DFT results

| formula | space group | theory | remark | elastic Debye temperature [K] |
|---|---|---|---|---|
| In3BP3Sb | Amm2 | PET-OMat-S (machine-learned potential) | - | 298.7 |
| ZnC4H4S4 | C2 | PBEsol | - | 288.8 |
| Ni4NbWAl6 | C2/m | HSE06 | - | 477.3 |
| Rb2TlI3 | Immm | LDA | - | 111.3 |
| In5As3O3 | Pmm2 | PBEsol | - | 199.5 |
| Ti3ZnB4 | Pmmm | PBEsol | - | 902.1 |
| SrPtWO6 | P312 | LDA | - | 320.7 |
| Rb3LaF6 | C2/m | PBEsol | - | 189.4 |
| Sn3PbS8 | R-3 | PET-OMat-S (machine-learned potential) | - | 163.2 |
| InMnVCl6 | P312 | PBEsol | - | 193.4 |
| Cs2Te5 | C2/m | PBEsol | - | 124.4 |
| K2LiAs | R3m | optB88-vdW | doubtful: it relaxed to a cell whose proportions differ from the given one's by over 8% | 232.0 |
| InGa5As6 | P31m | PBEsol | - | 310.3 |
| ordered AlP0.25As0.25Sb0.5 | Pmm2 | PET-OMat-S (machine-learned potential) | - | 336.9 |
| BaLaMg2 | P4/mmm | PBEsol | - | 197.6 |
| ordered Hf0.5Zr0.25Ti0.25O2 | Cmmm | PBEsol | - | 553.1 |